Calculations on TaNbWMn (F-43m) with r2SCAN yield a NN Nb–W separation of 2.73 Å and a NN Ta–Mn separation of 2.73 Å.
Calculations on CsGe2Cl5 (I4/mcm) with r²SCAN+rVV10 yield a NN Ge–Cl separation of 2.32 Å and a NN Cs–Cl separation of 3.53 Å.